silicon–palladium neutral-atom pair in isolation, lowest-lying state found, classical elastic scattering, repulsive part of the interaction, vs. relative kinetic energy / scalar-relativistic CCSD(T) (remark: not checked against measurements) / transport cross section at 100 eV 3.60 Å²
palladium–barium neutral-atom pair in isolation, lowest-lying state found, classical elastic scattering, repulsive part of the interaction, vs. relative kinetic energy / scalar-relativistic Hartree-Fock (remark: not checked against measurements) / transport cross section at 100 eV 5.30 Å² / transport cross section at 300 eV 3.54 Å² / transport cross section at 1000 eV 2.05 Å² / transport cross section at 3000 eV 1.10 Å²
an isolated pair of neutral Zr and Te atoms, lowest electronic state found, classical scattering by the repulsive part of the potential, by centre-of-mass energy / scalar-relativistic Hartree-Fock (remark: not checked against measurements) / transport cross section at 100 eV 5.77 Å² / transport cross section at 300 eV 3.52 Å² / transport cross section at 1000 eV 1.90 Å² / transport cross section at 3000 eV 1.02 Å²
neon–rhenium neutral-atom pair in isolation, lowest-lying state found, classical elastic scattering, repulsive part of the interaction, vs. relative kinetic energy / scalar-relativistic r2SCAN (remark: not checked against measurements) / transport cross section at 100 eV 3.33 Å² / transport cross section at 300 eV 1.98 Å² / transport cross section at 1000 eV 1.04 Å² / transport cross section at 3000 eV 0.520 Å²
lithium–oxygen neutral-atom pair in isolation, lowest-lying state found, classical elastic scattering, repulsive part of the interaction, vs. relative kinetic energy / scalar-relativistic LDA (remark: not checked against measurements) / transport cross section at 100 eV 0.783 Å² / transport cross section at 300 eV 0.348 Å² / transport cross section at 1000 eV 0.122 Å² / transport cross section at 3000 eV 0.0353 Å²
silver–tin neutral-atom pair in isolation, lowest-lying state found, classical elastic scattering, repulsive part of the interaction, vs. relative kinetic energy / scalar-relativistic MP2 (remark: not checked against measurements) / transport cross section at 100 eV 5.36 Å² / transport cross section at 300 eV 3.53 Å²
helium–molybdenum neutral-atom pair in isolation, lowest-lying state found, classical elastic scattering, repulsive part of the interaction, vs. relative kinetic energy / scalar-relativistic MP2 (remark: not checked against measurements) / transport cross section at 100 eV 1.61 Å² / transport cross section at 300 eV 0.811 Å² / transport cross section at 1000 eV 0.325 Å² / transport cross section at 3000 eV 0.112 Å²
an isolated pair of neutral Ne and Br atoms, lowest electronic state found, classical scattering by the repulsive part of the potential, by centre-of-mass energy / scalar-relativistic LDA (remark: not checked against measurements) / transport cross section at 100 eV 2.82 Å² / transport cross section at 300 eV 1.69 Å² / transport cross section at 1000 eV 0.824 Å² / transport cross section at 3000 eV 0.372 Å²
an isolated pair of neutral Sb and Pt atoms, lowest electronic state found, classical scattering by the repulsive part of the potential, by centre-of-mass energy / scalar-relativistic r2SCAN (remark: not checked against measurements) / transport cross section at 100 eV 5.68 Å² / transport cross section at 300 eV 3.79 Å² / transport cross section at 1000 eV 2.19 Å² / transport cross section at 3000 eV 1.24 Å²
silicon–rhodium neutral-atom pair in isolation, lowest-lying state found, classical elastic scattering, repulsive part of the interaction, vs. relative kinetic energy / scalar-relativistic LDA (remark: not checked against measurements) / transport cross section at 100 eV 3.52 Å² / transport cross section at 300 eV 2.23 Å² / transport cross section at 1000 eV 1.13 Å² / transport cross section at 3000 eV 0.544 Å²
boron–rubidium neutral-atom pair in isolation, lowest-lying state found, classical elastic scattering, repulsive part of the interaction, vs. relative kinetic energy / scalar-relativistic MP2 (remark: not checked against measurements) / transport cross section at 100 eV 2.56 Å² / transport cross section at 300 eV 1.35 Å² / transport cross section at 1000 eV 0.582 Å² / transport cross section at 3000 eV 0.236 Å²
arsenic–molybdenum neutral-atom pair in isolation, lowest-lying state found, classical elastic scattering, repulsive part of the interaction, vs. relative kinetic energy / scalar-relativistic MP2 (remark: not checked against measurements; less sure, as one determinant describes the pair poorly) / transport cross section at 100 eV 4.48 Å² / transport cross section at 300 eV 2.79 Å² / transport cross section at 1000 eV 1.49 Å²
carbon–manganese neutral-atom pair in isolation, lowest-lying state found, classical elastic scattering, repulsive part of the interaction, vs. relative kinetic energy / scalar-relativistic LDA (remark: not checked against measurements) / transport cross section at 100 eV 1.78 Å² / transport cross section at 300 eV 1.05 Å² / transport cross section at 1000 eV 0.483 Å² / transport cross section at 3000 eV 0.197 Å²
technetium–iodine neutral-atom pair in isolation, lowest-lying state found, classical elastic scattering, repulsive part of the interaction, vs. relative kinetic energy / scalar-relativistic Hartree-Fock (remark: not checked against measurements) / transport cross section at 100 eV 5.73 Å² / transport cross section at 300 eV 3.61 Å² / transport cross section at 1000 eV 1.96 Å² / transport cross section at 3000 eV 1.06 Å²
fluorine–copper neutral-atom pair in isolation, lowest-lying state found, classical elastic scattering, repulsive part of the interaction, vs. relative kinetic energy / scalar-relativistic MP2 (remark: not checked against measurements) / transport cross section at 100 eV 2.31 Å² / transport cross section at 300 eV 1.33 Å² / transport cross section at 1000 eV 0.645 Å² / transport cross section at 3000 eV 0.298 Å²
neon–xenon neutral-atom pair in isolation, lowest-lying state found, classical elastic scattering, repulsive part of the interaction, vs. relative kinetic energy / scalar-relativistic ωB97M-V (remark: the same calculation in r2SCAN missed its lab check on noble gases' repulsion below 80 eV) / transport cross section at 100 eV 3.62 Å² / transport cross section at 300 eV 2.16 Å² / transport cross section at 1000 eV 1.06 Å² / transport cross section at 3000 eV 0.494 Å²